Computed values

When EuZnCuGa2 (space group I212121) is calculated with r2SCAN meta-GGA, the magnetic moment per atom is 1.4 μ_B/atom.
When a Gd substitutional on Ba in B1 barium oxide (1 out of 16) is calculated with PBEsol+SOC (remark: doubtful), the total magnetization of the cell is 7.732 μB, the maximum spin magnetic moment on a single atom is 6.744 μB and the maximum absolute local orbital moment is 0.018 μB.
When cadmium diarsenide (space group P41212) is calculated with DFT (PBEsol), the calculated minimum direct energy gap is 0.760 eV.
We ran r2SCAN+rVV10 on a two-dimensional structure of MoSeTe (space group Imm2) (layer count 2) and found that its ionization potential is 5.2 eV.
We ran r2SCAN meta-GGA on a neutral Ga vacancy defect in Sc2CuGa2 (space group P4/mbm) (30-atom simulation cell, with respect to the elemental phases) and found that its defect formation energy is 2.0 eV.
We ran r2SCAN meta-GGA on Ti10Ge7 (space group P-31m) and found that its D(E) averaged from about 0.4 eV below to about 0.4 eV above EF is 0.688 states/eV per atom.
We ran DFT (PBEsol) on the (100) surface plane of YPdBC (space group P4/nmm) (slab thickness = 11.1 Å) and found that its calculated energy gap is 0.0 eV.
When a S substitutional on Te (4-fold site) in K6InTe4Cl (space group P63mc) (1 out of 16) is calculated with HISS, the calculated largest energy gap near the Fermi level is 3.247 eV and the calculated HOMO-LUMO gap is 3.247 eV.